First-principles data

compound & space group & case & theory & remark & result & expt. \\
\hline
Ti2ZrN4 & #63 & Ga-on-Ti substitution (Ga_Ti), substitution level 1/12 & optB88-vdW & - & density of states within about 0.4 eV of the Fermi energy 0.140 states/eV per atom & - \\
AlAs(110) surface & - & thickness t = 4.0 Å & HSE06@PBE & - & valence band maximum below the vacuum level 6.11 eV & AlAs (F-43m): ionisation energy 6 eV \\
CrW3Ta2N6 & #12 & - & PET-OMat-S (machine-learned potential) & - & θD^el 594.0 K & - \\
CdBeMg2S4 & #160 & neutral Be vacancy (V_Be) (site 1 of 2), supercell size: 64 atoms, reference: pure elements & r²SCAN & - & ΔEf 4.02 eV & - \\
CuTaGe(001) surface & #62 & thickness t = 3.7 Å & HSE12s+SOC & doubtful: it includes the strain energy of another functional's geometry & surface energy γ 2.04 J m-2 & - \\
WIrO5 & #38 & neutral O vacancy (V_O) (next to 1 Ir and 1 W), supercell size: 28 atoms, reference: pure elements & GGA-PBEsol & - & ΔEf 3.59 eV & - \\
RhMn4La2B4 & #69 & - & r²SCAN & - & density of states within about 0.4 eV of the Fermi energy 0.511 states/eV per atom; spin polarisation in the vicinity of the Fermi level -45.08 %; largest on-site spin moment 2.528 Bohr magnetons; excess enthalpy over a mechanical mixture of Fmmm La2Mn5B4 and Fmmm La2Rh5B4 -7.773 meV/atom & - \\
BiSc2NaO6 & #146 & Ca-on-Na substitution (Ca_Na), substitution level 1/4 & HSE & doubtful: the moment doesn't fit the electron count, so bands are partly filled on this k-mesh & theoretical max. energy gap near EF 3.010 eV; theoretical energy of the lowest unoccupied state relative to the highest occupied state 0.000 eV; M_tot per cell 0.750 Bohr magnetons; largest on-site spin moment 0.051 Bohr magnetons & - \\
NiPdGe & #129 & neutral N at an interstitial site (N_i), 24-atom simulation cell & r2SCAN+rVV10 & - & density of states within about 0.4 eV of the Fermi energy 0.405 states/eV per atom & - \\
Bi4V2O11 & P-1 & Mg substituting for Bi (site 2 of 2), 1 in 8 & LDA & - & M_tot per cell 1 Bohr magnetons; largest on-site spin moment 0.198 Bohr magnetons & - \\
In2BAs3 & P3m1 & neutral B vacancy (site 2 of 2), 48-atom cell, from the pure elements & MS1 & doubtful: it includes the strain energy of another functional's geometry & ΔEf -0.66 eV & - \\
Ni3Ta2(100) surface & #129 & thickness t = 6.3 Å & GGA-PBEsol & - & E_vac − EF 4.31 eV & - \\
Bi2In2Au3(001) surface & #12 & thickness t = 11.5 Å & r²SCAN & - & mean nearest-neighbour distance 2.820 Å; distance between the top and bottom atomic planes of the slab 9.951 Å; separation of the closest pair of atoms 2.781 Å & - \\
SnHf5Sb2(101) surface & #140 & thickness t = 12.5 Å & vdW-DF-C09 & doubtful: it includes the strain energy of another functional's geometry & surface energy γ 1.61 J m-2 & - \\
MgZrPdZn & F-43m & (110) surface, 18.3 Å film & HSE & - & E_vac − EF 3.87 eV & - \\
TaNiAl2 & P4/mmm & (110) surface, 4.0 Å film & HSE & - & theoretical bandgap energy 0.00 eV & - \\